Simulation summary

Q: What does r2SCAN+rVV10 give for WC-type MoP(10-11) grown on tetragonal LaOF(001) (remark: this method failed a lab check: work of separation)?
A: The work of interfacial separation is 1.35 J m⁻².

Q: What does r2SCAN give for the ZrO2–NiTl interface (remark: a learned potential made the glass)?
A: The work function of the metal surface exposed by separating the interface is 3.617 eV and the work of separation W_sep without relaxation is 0.362 J m⁻².

Q: What does r2SCAN give for W in place of Ti at the interface of TiC(111) on 4H-SiC(0001) (3.05×10¹⁴ per cm²) (remark: the cell has a built-in field; an idealized interface; this method failed its lab check on Si and Ge)?
A: The n-type Schottky barrier height is 1.02 eV and the hole Schottky barrier height is 1.58 eV.

Task: estimate the r2SCAN with HSE06 band edges result for CoSi on AlAs(001) (remark: this method failed a lab check: a barrier's change between two contacts on one III–V crystal; this method failed a lab check: a barrier's change between two nitrides or other such compounds on Si or Ge).
Answer: n-type Schottky barrier height 0.97 eV and p-type Schottky barrier height 1.03 eV